First-principles data

| crystal | symmetry | method | atomic volume [Å³/atom] |
|---|---|---|---|
| GaScAl<sub>2</sub>N<sub>4</sub> | R-3m | PET-OMat-S (machine-learned potential) | 10 |